Simulation summary

amorphous InGaZnO4 with a low mass density of 5.53 g cm⁻³, Ga atom (neighbours O at 1.79, 1.82, 1.88 and 1.90 Å; nearest metal In at 2.96 Å; 3.01 Å from the defect) at interstitial H (charge +1; as a hydroxyl; nearest metals In at 2.6 Å, Ga at 2.6 Å, In at 3.0 Å, Ga at 3.0 Å and Zn at 3.5 Å) | r²SCAN (remark: not checked against measurements; a learned potential made the glass; includes a lasting rearrangement of the glass; without the cell's charged background, about 0.2 eV higher per unit of positive charge; with the core hole its sign may differ) | initial-state gallium 1s core-electron binding energy minus its mean value in the film without defects -0.09 eV | Ga 1s BE shift (initial state only, same atom, defective minus pristine) -0.41 eV